r2SCAN run on ZnGaInO4 (P2/m), substitutional W impurity at the In site adjacent to a Ga vacancy, ordered-cation cell, In site, coordination number 6 (O), d_avg = 2.19 Å, M = 0 μB (q = 0), M = 1 μB (q = -1), metastable at q = 0 (remark: the same atoms are lower as another defect; one charge would lose its carrier to a band; such barriers missed their lab check, and real ones can be far lower) finished: ΔE_b for electron capture, q = 0 (classical, from potential energy curves along the configuration coordinate) = 0.42 eV, ΔE_b for hole capture, q = -1 (classical, from potential energy curves along the configuration coordinate) = 0.54 eV
PBEsol on HSE06 geometries run on monoclinic Ga2O3, substitutional Re impurity at the Ga site, charge +2, spin 1, on the Ga site with 6 O at a mean 2.00 Å, about C1 symmetry, nucleus: Re with 6 O at 1.88 to 2.05 Å, part of the defect and with the most spin (remark: transition-metal guests' couplings missed their lab check; the orbital term is left out, and may be large) finished: anisotropic ¹⁸⁷Re hyperfine constant b (A∥ = a + 2b) = 111 MHz
r2SCAN run on wurtzite AlN (P6_3mc), substitutional Sc impurity at the Al site adjacent to a substitutional Ti impurity at the Al site, ground-state structure at each charge state q (remark: not checked against measurements) finished: transition level ε(+/0) measured from the VBM = 3.17 eV, pressure coefficient of ε(+1/0) − E_V = 9 meV/GPa, d(E_C − E_T)/dp, +1/0 level = 33 meV/GPa
ωB97M-V/SMD//B3LYP-D4 with no outer waters run on aqueous [MoO(C6H4O2)(C6H5O2)2], distorted octahedral, singlet, ligand bound by 4 phenolic O and 1 phenolic OH, protonated at coordinated phenolic O and phenolic O; ligand, in any protonation state: catecholate finished: q_IAO(Mo) = 1.89 e, total IAO charge on coordinated C6H4O2 = -0.85 e, ⟨q_IAO(C6H5O2)⟩ per ligand = -0.26 e, oxo ligand charge (IAO) = -0.52 e, IAO partial charge of the most positively charged hydrogen atom = 0.435 e